First-principles data

ordered Ba0.5Ca0.5InAs0.5P0.5 (space group C2/m) / TASK / computed direct band gap 0.954 eV
Sr2SnSe3 (space group P-3m1) / GGA-PBEsol / elastic-constant Debye temperature T_D 253.1 K
Ca2CuO2Cl (space group R-3m) / LDA+U / orientationally averaged effective hole mass (harmonic average) 3.663 m₀
TaRuRhAl (space group I-4m2) / r²SCAN / density of states N(E) averaged over approximately E_F ± 0.2 eV 0.297 states/eV per atom / mean Fermi velocity ⟨v_F⟩ 5.934 10⁵ m/s / Drude plasma energy ħω_p averaged over directions 4.405 eV / bare in-plane plasma frequency ω_p,ab 1.283 eV / Drude plasma energy ħω_p along the c axis 7.411 eV / orientation-averaged ρλ product 15.89 10⁻¹⁶ Ω m²